Simulation summary

## (-211) twin boundary in monoclinic HfO₂
r²SCAN results
shortest Hf-Hf distance: 3.18 Å
shortest Hf-O distance: 2.00 Å
shortest O-O distance: 2.45 Å

## (10-12)[1-210] symmetric tilt GB in hcp Hf
r²SCAN results
minimum Hf-Hf distance: 3.00 Å